EuIrSi$_{2}$ (space group Cmcm, no. 63) was studied in r²SCAN+U, where its divalent-to-trivalent valence transition energy equals 0.24 eV per ion and its relative volume decrease for the 2+ → 3+ valence transition equals 4.5 %.
Within r2SCAN, Ba$_{3}$CuPdO$_{5}$ (space group Imma, no. 74) is found to have a D$_{calc}$ of 6.18 g/cc, an energy relative to the most stable decomposition products of 67 meV atom⁻¹ and a crystal binding energy relative to isolated atoms of 4.83 eV per atom.
CuTeSeCl (space group P2$_{1}$/c, no. 14) was studied in HSE06, where its calculated energy band gap equals 1.75 eV.
MnSnO$_{4}$ (space group I4$_{1}$md, no. 109) was studied in r2SCAN, where its site magnetic moment (max.) equals 2.49 μB, its volume magnetization μ$_{0M}$ equals 0.00 T and its lowest energy among non-FM spin configurations, referenced to FM equals -16 meV per magnetic atom.